compound	system	functional	remark	net number of Si atoms deposited per unit area per cycle at 400 °C [atoms/nm²]
thermal ALD of TiSi2 on Si-terminated C54-TiSi2(111) from Ti(N(CH3)2)2Cl2, then Si2H6	doses: 10 Pa for 2 s then 100 Pa for 10 s, with 5 s purges	a mean-field microkinetic model on r²SCAN+rVV10//rev-vdW-DF2 (worse than guessing on published processes)	this model missed its lab check; growth from the precursor alone may be false; the model has no sink for the precursor's carbon, so any that stays limits growth; some by-products' volatility is assumed; saturation is unsure, as dense layers rebuild the surface; no growth of TiSi2, with solid SiC favoured; that may be false, as this functional puts deposition too far uphill; the precursor alone deposits more if its residues can form a compound	0.00